We ran DFT (PBEsol) on Zr4CP4 (space group No. 139) (+1.5% (001) biaxial strain, out-of-plane dimension fixed) and found that its mean NN distance is 2.465 Å, its shortest bond length from Zr to its first coordination sphere is 2.327 Å and its first-shell Zr bond distance (max.) is 2.553 Å.
When Sn (space group Fm-3m) is calculated with DFT (PBE), the density of states N(E) averaged over approximately E_F ± 0.2 eV is 0.542 states/eV per atom and the ⟨v_F⟩ is 14.62 10⁵ m/s.
When ordered Ge0.1Si0.9 (space group No. 160) ((0001) biaxial strain, ε = -3%) is calculated with SevenNet-0 (machine-learned potential), the mean atomic volume is 19.9 Å^3/atom.
When TlCdLaMoO6 (space group No. 216) is calculated with PET-OMat-S (machine-learned potential), the lowest Γ-point phonon frequency excluding acoustic modes (imaginary reported as negative) is -235.6 cm-1.
In experiments on Ge (diamond, Fd-3m), the density is 5.32 g/cm³ (298 K). We ran DFT (PBEsol) on Ge (space group No. 63) and found that its density is 4.899 g/cm^3, its mean NN distance is 2.443 Å, its length of lattice vector a is 4.012 Å, its b is 11.15 Å, its length of lattice vector c is 13.20 Å and its average nearest-neighbor distance at the 4-coordinate Ge site is 2.462 Å.
When Pb2NbTiO6 (space group No. 123) ((110) biaxial strain, ε = +2.4%) is calculated with DFT-LDA, the average in-plane stress (tensile positive) is 6.705 GPa.
We ran PET-OMat-S (machine-learned potential) on luzonite-type In0.25Ga0.75N and found that its formation energy is -0.34 eV atom⁻¹.
When calcite-type AlBO3 (space group R-3c) is calculated with HSE06@PBE, the calculated bandgap is 7.90 eV.
We ran DFT (PBE) on Au4Cu5Sn3 (space group No. 156) and found that its calculated bandgap is 0.00 eV.
When TiMoN2 (space group No. 164) is calculated with DFT (PBEsol), the density is 7.428 g/cm^3, the mean NN distance is 2.127 Å, the length of lattice vector a is 2.832 Å, the length of lattice vector c is 5.528 Å and the average nearest-neighbor distance at the 6-coordinate Ti site is 2.112 Å.
When Ti3TaIrCu5 (space group No. 38) (at 8 GPa) is calculated with MACE-MPA-0 (machine-learned potential), the mean atomic volume is 13.7 Å^3/atom.
When Ta5NbN6 (space group No. 8) is calculated with DFT (PBEsol), the shortest bond length from Nb to its first coordination sphere is 2.164 Å and the first-shell Nb bond distance (max.) is 2.166 Å.
When TiTaMo4 (space group No. 10) ((001) biaxial strain, ε = -1.5%) is calculated with revPBE, the density of states N(E) averaged over approximately E_F ± 0.2 eV is 0.811 states/eV per atom.
When InBN2 (space group P-4m2) (+1.5% uniaxial strain along [110]) is calculated with DFT-LDA, the energy relative to the unstrained structure is 1.524 meV per atom and the uniaxial stress σ (positive in tension) is 3.365 GPa.
When ZnTiWO6 (space group Cm) (-1% uniaxial strain along [100]) is calculated with DFT-LDA, the energy relative to the unstrained structure is 0.606 meV per atom and the uniaxial stress σ (positive in tension) is -1.515 GPa.
We ran PBE+U on Gd3AuB4 (space group Immm) and found that its formation energy is -0.18 eV atom⁻¹.